Calculated properties

AlCo2Ga in Fm-3m
functional: HSE
average DOS within approximately ±0.2 eV of the Fermi level: 0.236 states/eV per atom
average band velocity magnitude at E$_F$: 4.095 10⁵ m/s

Co$_4$HfNbSi$_4$ in Cmmm, orthorhombic, uniaxially strained by +1.6% along [100]
functional: v2-sregTM
average DOS within approximately ±0.2 eV of the Fermi level: 0.468 states/eV per atom